Computed values

Formula	Symmetry	Case	Functional	Remark	Result
Ru	Fm-3m	under (001)[110] shear, all other stress components relaxed	DFT-r2SCAN	past the first instability in r2SCAN	relative volume change at 7% shear strain 0.5 %; relative volume change at 10.5% shear strain 1.0 %; relative volume change at 14% shear strain 1.7 %; relative volume change at 17.5% shear strain 2.6 %; relative volume change at 21% shear strain 3.6 %; relative volume change at 24.5% shear strain 4.6 %
ZnSe	F-43m	in shear on (111) along [1-10], other stresses relaxed	DFT-r2SCAN	-	relative volume change at 42% shear strain -5.6 %; relative volume change at 45.5% shear strain -6.5 %
ZrN	Fm-3m	under uniaxial compression along [110], all other stress components relaxed	DFT-r2SCAN	-	volumetric strain (expansion positive) under 0.8% compressive strain -0.4 %; volumetric strain (expansion positive) under 2% compressive strain -0.9 %; volumetric strain (expansion positive) under 4% compressive strain -1.8 %; volumetric strain (expansion positive) under 6% compressive strain -2.8 %; volumetric strain (expansion positive) under 8% compressive strain -3.9 %; volumetric strain (expansion positive) under 10% compressive strain -5.0 %
Sb2Te3	R-3m	tetradymite structure, tensile strain along [10-10], remaining stress components zero	r2SCAN+rVV10	past the first instability in r2SCAN+rVV10	ΔV/V_0 at 20% tensile strain 1.2 %; ΔV/V_0 at 22.5% tensile strain 1.3 %; ΔV/V_0 at 23.5% tensile strain 1.7 %; ΔV/V_0 at 25% tensile strain 2.2 %; ΔV/V_0 at 27.5% tensile strain 3.4 %
GaP	P63mc	wurtzite structure, in tension along [0001], other stresses relaxed	DFT-r2SCAN	-	ΔV/V_0 at 1% tensile strain 0.7 %; ΔV/V_0 at 2.5% tensile strain 1.8 %; ΔV/V_0 at 5% tensile strain 3.7 %; ΔV/V_0 at 7.5% tensile strain 5.7 %; ΔV/V_0 at 10% tensile strain 7.8 %; ΔV/V_0 at 12.5% tensile strain 10.0 %
CdSe	P63mc	B4 structure, tensile axis ∥ [10-10], uniaxial stress state	DFT-r2SCAN	-	ΔV/V_0 at 15% tensile strain 3.5 %; ΔV/V_0 at 17.5% tensile strain 4.2 %; ΔV/V_0 at 19.3% tensile strain 5.1 %; ΔV/V_0 at 20% tensile strain 5.5 %; ΔV/V_0 at 20.6% tensile strain 5.8 %; ΔV/V_0 at 21.2% tensile strain 6.8 %
AlAs	F-43m	under uniaxial compression along [110], all other stress components relaxed	DFT-r2SCAN	-	volumetric strain (expansion positive) under 0.8% compressive strain -0.4 %; volumetric strain (expansion positive) under 2% compressive strain -1.1 %; volumetric strain (expansion positive) under 4% compressive strain -2.2 %; volumetric strain (expansion positive) under 6% compressive strain -3.4 %; volumetric strain (expansion positive) under 8% compressive strain -4.7 %; volumetric strain (expansion positive) under 10% compressive strain -5.9 %
Re	P63/mmc	tensile axis ∥ [2-1-10], all other σ_ij = 0	DFT-r2SCAN	in r2SCAN the structure is unstable, or nearly so, even before it's strained; the structure may change to another form before the highest stress	ΔV/V_0 at 8.1% tensile strain 2.1 %; ΔV/V_0 at 8.8% tensile strain 2.1 %; ΔV/V_0 at 10% tensile strain 2.3 %; ΔV/V_0 at 12.5% tensile strain 2.8 %; ΔV/V_0 at 14.2% tensile strain 3.0 %; ΔV/V_0 at 15% tensile strain 3.0 %
Zr	P63/mmc	under (10-10)[-12-10] shear, all other stress components relaxed	DFT-r2SCAN	-	relative volume change at 8.8% shear strain -0.1 %; relative volume change at 9.6% shear strain -0.1 %; relative volume change at 10.5% shear strain -0.2 %; relative volume change at 14% shear strain -0.6 %
TiAl	P4/mmm	L10 structure, in tension along [100], other stresses relaxed	DFT-r2SCAN	run without spin, though a magnetic state lies lower at the highest stress; past the first instability in r2SCAN	ΔV/V_0 at 15% tensile strain 6.0 %; ΔV/V_0 at 17.5% tensile strain 6.5 %
ZnTe	F-43m	in tension along [110], other stresses relaxed	DFT-r2SCAN	-	ΔV/V_0 at 1% tensile strain 0.4 %; ΔV/V_0 at 2.5% tensile strain 1.1 %; ΔV/V_0 at 5% tensile strain 2.1 %; ΔV/V_0 at 7.5% tensile strain 3.0 %; ΔV/V_0 at 10% tensile strain 3.8 %; ΔV/V_0 at 12.5% tensile strain 4.4 %
Sn	I41/amd	white-tin-type structure, in shear on (110) along [001], other stresses relaxed	DFT-r2SCAN	-	relative volume change at 1.4% shear strain 0.0 %; relative volume change at 3.5% shear strain 0.1 %; relative volume change at 7% shear strain 0.2 %
Mo	Im-3m	ordered alloy with Cu on 1 of 16 Mo sites, neutral Mo15Cu cell of symmetry Pm-3m, in tension along [100], other stresses relaxed	DFT-r2SCAN	-	ΔV/V_0 at 12.5% tensile strain 4.4 %; ΔV/V_0 at 13.8% tensile strain 4.4 %; ΔV/V_0 at 15% tensile strain 4.4 %
WSe2	P63/mmc	polytype 2H, tensile axis [10-10], other σ_ij = 0	r2SCAN+rVV10	-	ΔV/V_0 at 30% tensile strain 17.9 %; ΔV/V_0 at 32.5% tensile strain 20.0 %
AlNi3	Pm-3m	Cu₃Au-type, simple shear on the (111) plane in the [-1-12] direction, other stress components relaxed	DFT-PBEsol	past the first instability in PBEsol	relative volume change at 17.5% shear strain 1.1 %; relative volume change at 21% shear strain 1.6 %; relative volume change at 24.5% shear strain 2.3 %; relative volume change at 28% shear strain 3.1 %; relative volume change at 31.5% shear strain 4.0 %; relative volume change at 35% shear strain 4.8 %
P	Cmce	black-P-type (axes a < c < b), uniaxial tensile stress along [001]	r2SCAN+rVV10	-	ΔV/V_0 at 1% tensile strain 0.9 %; ΔV/V_0 at 2.5% tensile strain 2.2 %; ΔV/V_0 at 5% tensile strain 4.5 %; ΔV/V_0 at 7.5% tensile strain 6.8 %; ΔV/V_0 at 10% tensile strain 9.0 %; ΔV/V_0 at 12.5% tensile strain 11.2 %
Ge	Fd-3m	periodically ordered alloy containing 1 Zn_Ge per 16 Ge lattice sites, neutral Ge15Zn supercell, space group F-43m, (111)[11-2] shear, all other stress components relaxed	DFT-r2SCAN	-	relative volume change at 21% shear strain -0.8 %; relative volume change at 24.5% shear strain -1.2 %; relative volume change at 28% shear strain -1.7 %; relative volume change at 31.5% shear strain -2.3 %; relative volume change at 35% shear strain -2.8 %; relative volume change at 38.5% shear strain -3.5 %
Al3Ru2	I4/mmm	Os2Al3 prototype, [110] tensile loading, all other stresses zero	DFT-r2SCAN	-	ΔV/V_0 at 1% tensile strain 0.5 %; ΔV/V_0 at 2.5% tensile strain 1.4 %; ΔV/V_0 at 5% tensile strain 2.9 %; ΔV/V_0 at 7.5% tensile strain 4.5 %
GaN	F-43m	tensile axis ∥ [111], all other σ_ij = 0	DFT-r2SCAN	-	ΔV/V_0 at 13.6% tensile strain 10.9 %; ΔV/V_0 at 15% tensile strain 12.4 %; ΔV/V_0 at 17.5% tensile strain 15.5 %
WC	P-6m2	WC-type, equal tensile stress in all directions	DFT-r2SCAN	past the first instability in r2SCAN	volumetric strain at 12% mean normal strain 40.4 %; volumetric strain at 14% mean normal strain 48.1 %; volumetric strain at 16% mean normal strain 56.0 %; volumetric strain at 18% mean normal strain 64.1 %; volumetric strain at 20% mean normal strain 72.6 %
SiC	F-43m	biaxial tension, ε_xx = ε_yy, σ_zz = 0, z ⊥ (111)	DFT-r2SCAN	-	ΔV/V_0 at 24% biaxial strain 49.5 %; ΔV/V_0 at 26% biaxial strain 54.0 %
RuSi	Pm-3m	under uniaxial strain perpendicular to (110), in-plane lattice parameters fixed	DFT-r2SCAN	past the first instability in r2SCAN	ΔV/V_0 at 9% tensile strain 9.0 %; ΔV/V_0 at 12% tensile strain 12.0 %; ΔV/V_0 at 15% tensile strain 15.0 %; ΔV/V_0 at 18% tensile strain 18.0 %; ΔV/V_0 at 21% tensile strain 21.0 %; ΔV/V_0 at 24% tensile strain 24.0 %
AlN	P63mc	wurtzite structure, in compression along [2-1-10], other stresses relaxed	DFT-r2SCAN	past the first instability in r2SCAN	volumetric strain (expansion positive) under 14% compressive strain -9.1 %
ZnO	P63mc	wurtzite structure, in biaxial tension in (11-20), equal strains in the plane, free along its normal	DFT-r2SCAN	-	ΔV/V_0 at 15% biaxial strain 22.7 %; ΔV/V_0 at 16% biaxial strain 24.3 %